Calculated properties

## trigonal Ba2SH2 in P-3m1, Sb_S, 1-in-6 replacement
DFT-LDA results
remark: doubtful: the moment doesn't fit the electron count, so bands are partly filled on this k-mesh
total magnetization of the cell: 0.782 Bohr magnetons
maximum spin magnetic moment on a single atom: 0.211 Bohr magnetons

## zinc-blende InN, Ni_In, 12.5% Ni-doped
r²SCAN+rVV10 results
total magnetization of the cell: 3 Bohr magnetons
maximum spin magnetic moment on a single atom: 1.779 Bohr magnetons

## rhombohedral LiLa2FeO6 in R-3, In_Fe, 1-in-4 replacement
DFT (PBEsol) results
remark: not the ground state
total magnetization of the cell: 7 Bohr magnetons
maximum spin magnetic moment on a single atom: 2.210 Bohr magnetons

## orthorhombic TaTe4 in Cccm, Cr_Ta, 1-in-8 replacement
DFT (r2SCAN) results
total magnetization of the cell: 3 Bohr magnetons
maximum spin magnetic moment on a single atom: 3.286 Bohr magnetons

## monoclinic LiTiP2O7 in P2_1, Ge_P (site 2 of 2), 1-in-8 replacement
DFT (PBEsol) results
total magnetization of the cell: 3 Bohr magnetons
maximum spin magnetic moment on a single atom: 0.643 Bohr magnetons

## orthorhombic Sc3InAl2N6 in Pmmm, Ge_Al, 1-in-8 replacement
DD-r²SCANH results
remark: doubtful
total magnetization of the cell: 0.500 Bohr magnetons
maximum spin magnetic moment on a single atom: 0.122 Bohr magnetons

## trigonal Rb3NaW2O8 in P-3m1, As_O (2-fold site), 1-in-16 replacement
r²SCAN+D3(BJ)-ATM results
total magnetization of the cell: 1 Bohr magnetons
maximum spin magnetic moment on a single atom: 0.413 Bohr magnetons

## rhombohedral ScCd3InO6 in R3m, V_Sc^{0}, 44-atom supercell
DFT (PBEsol) results
total magnetization of the cell: 2.985 Bohr magnetons
maximum spin magnetic moment on a single atom: 0.289 Bohr magnetons

## trigonal CoNi2Ga6 in P-3m1, Fe_Ni, 1-in-8 replacement
DFT (PBEsol) results
remark: doubtful
total magnetization of the cell: 1.023 Bohr magnetons

## orthorhombic Ac2FeN3 in Immm, Ti_Fe, 1-in-6 replacement
DFT (PBEsol) results
remark: doubtful: the moment doesn't fit the electron count, so bands are partly filled on this k-mesh
total magnetization of the cell: 3.482 Bohr magnetons
maximum spin magnetic moment on a single atom: 2.112 Bohr magnetons

## monoclinic Ba2LaNbO6 in P2_1/c, V_Ba^{0}, 40-atom supercell
DFT (PBEsol) results
remark: doubtful
total magnetization of the cell: 2 Bohr magnetons

## monoclinic SrV2O6 in C2/m, Ag_Sr, 1-in-6 replacement
DFT (PBEsol) results
total magnetization of the cell: 1 Bohr magnetons
maximum spin magnetic moment on a single atom: 0.378 Bohr magnetons

## monoclinic ZnTiNb2O8 in P2, Ti_Nb^{0} (6-fold site), 24-atom supercell
DFT (r2SCAN) results
total magnetization of the cell: 1 Bohr magnetons
maximum spin magnetic moment on a single atom: 0.446 Bohr magnetons

## LiLuS2 in R-3m, P substituting for S, 1 in 14
DFT (PBEsol) results
remark: doubtful: the moment doesn't fit the electron count, so bands are partly filled on this k-mesh
total magnetization of the cell: 0.705 Bohr magnetons
maximum spin magnetic moment on a single atom: 0.270 Bohr magnetons

## rhombohedral Sr2SbBr in R-3m, Sn_Sb, 1-in-7 replacement
DFT (PBEsol) results
total magnetization of the cell: 0.999 Bohr magnetons
maximum spin magnetic moment on a single atom: 0.238 Bohr magnetons

## triclinic H8CdCuO4Cl4 in P-1, S_Cl (2-fold site), 1-in-12 replacement
DFT (PBEsol) results
total magnetization of the cell: 3.997 Bohr magnetons
maximum spin magnetic moment on a single atom: 0.685 Bohr magnetons

## trilayer nickelate La4Ni3O8
DFT (r2SCAN) results
total magnetization of the cell: 4 Bohr magnetons
maximum spin magnetic moment on a single atom: 0.756 Bohr magnetons

## trigonal K3ScV2O8 in P-3m1, Vac_O^{0} (2-fold site), 42-atom supercell
AM05 results
total magnetization of the cell: 2 Bohr magnetons
maximum spin magnetic moment on a single atom: 1.615 Bohr magnetons

## L12 PtNi3 in Pm-3m
r²SCAN+rVV10 results
total magnetization of the cell: 22.76 Bohr magnetons
maximum spin magnetic moment on a single atom: 0.874 Bohr magnetons

## trigonal AgCuF6 in P312, O_i^{0}, 24-atom supercell
r²SCAN+D4 results
total magnetization of the cell: 0.000 Bohr magnetons
maximum spin magnetic moment on a single atom: 1.053 Bohr magnetons

## hexagonal perovskite Ba5Nb4O15, Ni_Nb (3-fold site), 1-in-4 replacement
DFT (PBEsol) results
total magnetization of the cell: 1 Bohr magnetons
maximum spin magnetic moment on a single atom: 0.290 Bohr magnetons

## GeS2 in Fdd2, C substituting for S (site 1 of 3), 1 in 24
DFT (PBEsol) results
total magnetization of the cell: 2 Bohr magnetons
maximum spin magnetic moment on a single atom: 1.021 Bohr magnetons

## Ga3P2As in P63mc, Hg substituting for Ga (next to 1 As and 3 P), 1 in 24
MN15 results
remark: doubtful
total magnetization of the cell: 0.000 Bohr magnetons
maximum spin magnetic moment on a single atom: 0.000 Bohr magnetons

## tetragonal Rb2MnCl5Br in I4mm, Cl_Br^{0}, 36-atom supercell
vdW-DF2 results
total magnetization of the cell: 12 Bohr magnetons
maximum spin magnetic moment on a single atom: 2.953 Bohr magnetons